{"compound": "reaction [CeCl(H2O)7]²⁺ ⇌ [CeCl(OH)(H2O)6]⁺ + H⁺ in aqueous solution", "method": "r2SCAN-D4/SMD//B3LYP-D4 with no outer waters and a literature proton hydration energy", "remark": "the same calculation in ωB97M-V/SMD missed its lab check; the method's mean absolute error on like measurements is 4.0 log units; Ce's f orbital was held fixed, which can move it by several kJ/mol", "acid dissociation exponent at 25 °C": 7.7}
{"compound": "bare Co(0001) slab", "system": "Cl atom (bonded to 3 Co of the surface) of the adsorbed product of the step HfCl4 → HfCl3* + Cl*, surface coverage 1.19 nm⁻²", "method": "PBEsol ΔSCF on r2SCAN+rVV10 geometries", "remark": "its lab check passed, but had no case like this; the product may have lower forms", "Cl 2p3/2 core-level binding energy (CLBE, Fermi-level reference, aligned to one measured peak) [eV]": 198.70}
{"compound": "hexagonal boron nitride", "system": "hydrogen interstitial, experimental lattice constants, q = +1, C_3v point group", "method": "RPBE", "length of the defect's H-N bond [Å]": 1.046, "H···N distance from the defect H atom to the nearest acceptor it points toward [Å]": 2.485}
{"compound": "reaction of Ge(OH)3(OGeF(OH)2) with H2O2 in water to yield GeF(OH)2(OOH) and Ge(OH)4", "system": "undissociated species, c = 1 mol/L, pure H2O as implicit solvent only", "method": "LC-ωPBE-D3(BJ)/SMD//B3LYP-D4", "remark": "checked against only a few measurements", "Gibbs free energy change for the reaction at 25 °C [kJ mol⁻¹]": 21.2}
{"compound": "gas-phase reaction Hf(N(CH3)2)4 + SiH(NH2)3 → HfH(N(CH3)2)3 + Si(NH2)3(N(CH3)2)", "system": "second reactant: a molecular model of a hydride on nitride; surface modeled: silicon nitride", "method": "PBE0-D3(BJ)//ωB97X-D3(BJ)", "remark": "not checked against measurements", "ΔH of reaction at 298 K [kJ mol⁻¹]": 25.3}
{"compound": "AlBrI2(ads) → AlI2(ads) + Br(ads) on Al-terminated Al3Ta(110)", "method": "rev-vdW-DF2", "stretched Al-Br bond length in the TS geometry (bond breaking) [Å]": 4.88, "imaginary frequency of the transition state (magnitude, rigid slab) [cm⁻¹]": 12, "q_ads(TS), net Bader charge [e]": -1.16, "change in forward activation energy on including zero-point energy [eV]": -0.01}
{"compound": "Si(001)-2×1 with H background coverage around the reaction site and one Ga atom just beneath that site", "system": "reaction SiH2Cl2(g) → SiH2Cl* + Cl* (dissociative adsorption) at the two atoms of one dimer (bare Si and bare Si), 2.36 nm² slab cell", "method": "transition-state theory on r2SCAN+rVV10", "remark": "this method missed its lab check on barriers", "log₁₀ of the first-order rate constant for reaction from the adsorbed state, in s⁻¹, at 800 °C": 10.1, "log₁₀ of the first-order rate constant for reaction from the adsorbed state, in s⁻¹, at 1000 °C": 10.4}
{"compound": "amorphous SiO2 with 4.1 OH per nm²", "system": "Mo(CO)6 adsorbed on a full inhibitor layer of bis(dimethylamino)dimethylsilane (bound by SiMe2(NMe2)2 + H* → SiC4H12N* + C2H7N; 2.1 per nm²), less one molecule per cell,, 1.45 nm² cell, gas at 10 Pa", "method": "transition-state theory on HSE06-D3(BJ)//r2SCAN+rVV10", "remark": "not checked against measurements; one patch of a glass that a learned potential made; the reference layer relaxed to a lower form; the slab has a lower form; with estimated vibrations", "log10(θ) at adsorption-desorption equilibrium for the intact molecule, 250 °C, reactions ignored": -6.7}
{"compound": "AlMe3 adsorbed on bare TiN(111), ending in Ti", "system": "coverage 1.08 per nm², reacted: split into AlC2H5 (on Ti), CH3 (on Ti) and H (on Ti), 1 Al-C and 1 C-H bonds opened", "method": "r2SCAN+rVV10", "remark": "this method missed its lab check; the slab's magnetism is unchecked; the slab's magnetism is probably much exaggerated; counts from the monomer, though the vapour can be largely dimers; other products may be lower", "energy of reactive adsorption from the gas phase, negative for exothermic adsorption [eV]": -5.53}
{"compound": "amorphous InGaZnO4 generated with a cooling rate of 270 K/ps", "system": "O atom (bonded to 3 In and 1 Zn; to 4 In and 1 Zn without the defect; 3.03 Å from the defect) at an O vacancy holding one H (charge -1; as H on metal; the missing O was bonded to 1 In and 3 Zn; nearest metals In at 1.6 Å, In at 1.8 Å, Zn at 2.0 Å, Zn at 3.6 Å and In at 3.9 Å)", "method": "LAK on r2SCAN geometries", "remark": "such values missed their lab check; a learned potential made the glass; metals trap two of the electrons, and in HSE06 such forms are almost never as stable as charge +1; includes a lasting rearrangement of the glass", "¹⁷O quadrupole coupling constant (C_Q) [MHz]": 3.68}
{"compound": "CH3CCH2* → CH2CCH2* + H* on the Al-terminated θ-CuAl2(001) surface", "method": "optB88-vdW//rev-vdW-DF2", "remark": "not checked against measurements", "reaction energy relative to isolated adsorbed species, without coadsorbate interactions [eV]": 0.45}
{"compound": "hydroxylated monoclinic ZrO2(-111) facet bearing 4.5 bridging OH groups per square nanometer", "system": "reaction Zr(NMe2)4 → Zr(NMe2)3* + NMe2* (Zr(NMe2)4 = tetrakis(dimethylamido)zirconium) at a full inhibitor layer of acetic acid (bound by AcOH + OH* → C2H3O2* + H2O; 4.5 per nm²), less one molecule per cell,, 10 Pa gas pressure, 1.33 nm² cell", "method": "transition-state theory on r2SCAN+rVV10", "remark": "not checked against measurements; from a constrained structure, not a true saddle; with estimated vibrations", "log10 of the pre-exponential factor for the reaction from the adsorbed state in s⁻¹ at 250 °C": 10.1, "log10 of the forward rate constant from the adsorbed state (s⁻¹) at 250 °C": 0.6}
{"compound": "an isolated pair of neutral Li and Ne atoms", "system": "lowest electronic state found, head-on collision, by centre-of-mass energy", "method": "scalar-relativistic r2SCAN", "remark": "not checked against measurements", "distance of closest approach at 1 eV [Å]": 1.457, "distance of closest approach at 3 eV [Å]": 1.228, "distance of closest approach at 10 eV [Å]": 0.990, "distance of closest approach at 30 eV [Å]": 0.776, "distance of closest approach at 100 eV [Å]": 0.524, "distance of closest approach at 300 eV [Å]": 0.3118}
{"compound": "the product complex of the gas-phase reaction Si(OCH3)3(CH2CH2CH3) + B(OH)(OSiH3)2 → Si(OCH3)2(CH2CH2CH3)(OB(OSiH3)2) + CH3OH", "system": "singlet; second reactant: a molecular model of boron's hydroxyl; surface modeled: silica", "method": "ωB97X-D3(BJ)", "r(H–O) for the bond made in the reaction [Å]": 0.97, "Mayer bond index of the H-O bond that the reaction creates": 0.94}
{"compound": "β-Si3N4 (0001) surface with NH2 and NH densities of 6.0 and 6.0 nm⁻², respectively", "system": "reaction N-H* + Ir(acac)3 → N-Ir(acac)2* + Hacac (first ligand exchange), 1.50 nm² slab cell", "method": "HSE06-D3(BJ)//r2SCAN+rVV10", "remark": "r2SCAN+rVV10 missed its lab check on barriers; a structure isn't fully relaxed", "energy of the transition state above the separated reactants [eV]": 0.85}
{"compound": "splitting of CCHCHCHCHC* into co-products CHCHCHC* and CHC* on the (110) face of molybdenum", "method": "RPBE//rev-vdW-DF2", "remark": "not checked against measurements", "reaction energy relative to isolated adsorbed species, without coadsorbate interactions [eV]": -0.90}
{"compound": "zinc blende indium(III) phosphide", "space_group": "F-43m", "system": "silicon–vacancy defect pair (Si_In–V_In), minimum-energy geometry along the jump path", "method": "DFT (PBEsol)", "remark": "the same calculation in r2SCAN missed its lab check", "lowest principal value of the elastic dipole tensor for q = -2, E_F = E_VBM (positive = expansive) [eV]": -19.1, "intermediate principal double-force moment of the defect (elastic dipole, positive = expansive), charge -2, Fermi level at the top of the valence band [eV]": -18.6, "maximum eigenvalue of the elastic dipole tensor P_ij for q = -2 and E_F = E_VBM (positive = expansive) [eV]": -15.8}
{"compound": "layer of N adatoms on the Si-terminated (111) surface of CoSi2", "system": "simulation cell of 1.12 nm² in the surface plane", "method": "r2SCAN+rVV10//rev-vdW-DF2", "remark": "not checked against measurements; the surface itself rearranges; at best metastable in rev-vdW-DF2; may be far too high, as forms that rebuild the surface were set aside", "integral formation energy per adsorbate at 11.7 nm⁻², referred to gaseous N2 [eV]": -0.45, "integral formation energy per adsorbate at 14.3 nm⁻², referred to gaseous N2 [eV]": -0.39}
{"compound": "Sc-doped polar orthorhombic ZrO2 (Pca2₁) with Sc on 6.25% of cation sites and charge-compensating vacancies on 1.56% of O sites", "system": "coherent with the (001) plane of the polar phase at +1% biaxial strain, in its own most stable orientation, one SQS supercell (Zr30Sc2O63)", "method": "DFT (PBEsol)", "remark": "not checked against measurements", "energy above the polar Pca2_1 film [meV per formula unit]": -5.0}
{"compound": "wurtzite GaN", "space_group": "P63mc", "system": "Y on Ga's site, neutral, 1e20 defects/cm³, averaged over directions", "method": "r2SCAN + T-matrix and Boltzmann transport", "remark": "this method missed its lab check", "lattice thermal conductivity at room temperature with a boundary scattering length of 20 nm [W/m-K]": 17.6, "lattice thermal conductivity at room temperature with a boundary scattering length of 100 nm [W/m-K]": 40.7, "lattice thermal conductivity at room temperature with a boundary scattering length of 1000 nm [W/m-K]": 75.6}
{"compound": "Ru(C2H5)Cp(CO)2 adsorbed on Ru(0001) precovered with 7.5 NH per nm²", "system": "simulation cell of 1.59 nm² in the surface plane", "method": "rev-vdW-DF2", "d_min(Ru_ads-Ru_surf) [Å]": 2.77, "minimum adsorbate–surface C–Ru distance [Å]": 1.95, "minimum adsorbate–surface O–Ru distance [Å]": 2.22, "d_max(Ru-C) within the adsorbate [Å]": 2.34, "longest intra-adsorbate C-C bond length [Å]": 1.52, "d_max(C-O) within the adsorbate [Å]": 1.25}
{"compound": "breaking of the silicon-silicon bond in Si(SiH3)(OH)2-SiH3 (a molecular model of silicon) by the HF2⁻ ion in water", "system": "3 extra explicit H2O, [etchant] = 1 M, associative pathway", "method": "PBE0-D3(BJ)/SMD//B3LYP-D4", "remark": "this method missed its lab check", "maximum Gibbs energy rise from the reactants or any minimum to a later transition state at 25 °C [kJ mol⁻¹]": 52.2, "per-bond log10 TST rate (rate in s⁻¹) for 1 M etchant at T = 25 °C": 3.6}
{"compound": "amorphous In-Ga-Zn-O (In:Ga:Zn = 3:1:2)", "system": "Zn atom (bonded to 3 O; to 4 O without the defect; 2.23 Å from the defect) at interstitial H (charge -1; as a hydroxyl; nearest metals Zn at 2.2 Å, In at 2.4 Å, In at 2.6 Å, In at 2.7 Å and Ga at 3.0 Å)", "method": "LAK on r2SCAN geometries", "remark": "such values missed their lab check; a learned potential made the glass; metals trap two of the electrons, and in HSE06 such forms are almost never as stable as charge +1", "⁶⁷Zn quadrupole coupling C_Q (eQV_zz/h) [MHz]": 21.7}
{"compound": "hexagonal cadmium(II) sulfide", "system": "tantalum replacing cadmium", "method": "DD-RSH-CAM", "remark": "a further charge may be stable", "highest stable defect charge state [e]": 3, "minimum stable charge q_min [e]": 0.00}
{"compound": "amorphous In-Ga-Zn oxide (In:Ga:Zn = 2:1:2)", "system": "O atom (bonded to 3 Zn; 3.30 Å from the defect) at an O vacancy holding one H (charge -1; as H on metal; the missing O was bonded to 2 In and 2 Zn; nearest metals In at 2.2 Å, In at 2.2 Å, Zn at 2.5 Å, Zn at 2.9 Å and Zn at 3.0 Å)", "method": "DFT (r2SCAN)", "remark": "not checked against measurements; a learned potential made the glass; it may ionize in a larger cell; metals trap two of the electrons, and in HSE06 such forms are almost never as stable as charge +1; includes a lasting rearrangement of the glass; without the cell's charged background, about 0.2 eV higher per unit of positive charge; with the core hole its sign may differ", "initial-state O 1s binding energy relative to the average for oxygen in the defect-free film [eV]": -0.18, "O 1s binding energy shift without final-state effects, relative to the same atom in the absence of the defect [eV]": -0.28}
{"compound": "interfacial Si in the Mo(110)/Si3N4(0001) coincidence interface (beta polymorph of Si3N4)", "system": "substituting on the most compressed Mo site, one solute atom per 1.05 nm², matched at 15:2 surface cells, rotated by 19.5°, Si3N4 strained by 3.6% and 1.5%", "method": "DFT (r2SCAN)", "remark": "not checked against measurements; an idealized interface, with no sites tried inside the Si3N4", "dopant or impurity segregation energy, bulk Mo substitutional site as zero (negative if trapped) [eV]": 1.08}
{"compound": "rocksalt-structured GaN with 12.5% of its cation sites taken by Mg and 12.5% by Si", "system": "no applied stress, one SQS realization with cell contents Ga36Mg6Si6N48", "method": "r2SCAN+rVV10", "average Bader charge per Ga atom [e]": 1.75, "average Bader charge per Si atom [e]": 3.10, "average Bader charge per Mg atom [e]": 1.72, "average Bader charge per N atom [e]": -1.92}
{"compound": "OH-terminated amorphous HfO2 (6.7 OH nm⁻²)", "system": "reaction O-H* + Hf(MeCp)2Me2 → O-Hf(MeCp)2Me* + CH4 (Hf(MeCp)2Me2 = dimethylbis(methylcyclopentadienyl)hafnium) at a full inhibitor layer of butanethiol (bound by BuSH + OH* → C4H9S* + H2O; 3.3 per nm²), lateral cell area: 1.19 nm²", "method": "r2SCAN+rVV10", "remark": "not checked against measurements; a surface atom is drawn up, over an unknown barrier; one patch of a glass that a learned potential made", "E(adsorbed products) − E(separated reactants) [eV]": -0.40, "reaction energy from the separated reactants to the separated products [eV]": -0.81}
{"compound": "bare TiSi2 (001) substrate (C54 phase)", "system": "surface Ti atom (bonded to H and 8 Si, and to C and Al of the adsorbate; 0.1 Å above the adsorbate-free surface's top heavy atom) beside reacted AlMe2Cl (inserted into a surface bond), surface coverage 0.64 nm⁻²", "method": "PBEsol ΔSCF on r2SCAN+rVV10 geometries", "remark": "its lab check passed, but had no case like this; the thin slab distorts; the surface is metastable, as it has a lower form; its calibration, in a metal, may not carry over; other products may be lower", "Ti 2p3/2 core-level binding energy (CLBE, Fermi-level reference, aligned to one measured peak) [eV]": 453.99}
{"compound": "free-standing θ-Al2O3(100) slab (C2/m) with 4 cation layers", "system": "Miller indices referred to a 11.8 × 2.9 × 5.6 Å cell, clean surface", "method": "HSE06 on r2SCAN+rVV10 geometries", "remark": "not checked against measurements; the k-mesh can miss a band edge", "average ionization potential of the two surfaces [eV]": 8.01, "depth of the conduction band minimum below the vacuum level, averaged over both faces [eV]": 1.79, "calculated E_g (counting any surface states) [eV]": 6.23}
{"compound": "*Al(CH3)2BrCl → *Al(CH3)2Br + *Cl on the Al/Sc-terminated Al3Sc(111) facet", "method": "harmonic transition-state theory on r2SCAN+rVV10//rev-vdW-DF2", "remark": "the same calculation in rev-vdW-DF2 missed its lab check on barriers", "log10(k_f/s⁻¹) at 200 °C": 10.2, "log10(k_f/s⁻¹) at 300 °C": 10.6, "log10(k_f/s⁻¹) at 400 °C": 10.8, "log10 of the reverse rate coefficient in s⁻¹ per surface site at 300 °C, for unit coverages of the reacting species": 7.8}
{"compound": "bare Cu(111) slab", "system": "Si atom (bonded to H and 3 C) of intact adsorbed SiHMe3, surface coverage 1.14 nm⁻²", "method": "r2SCAN ΔSCF on r2SCAN+rVV10 geometries", "remark": "its lab check passed, but had no case like this", "Si 2p3/2 core-level binding energy (CLBE, Fermi-level reference, aligned to one measured peak) [eV]": 100.27}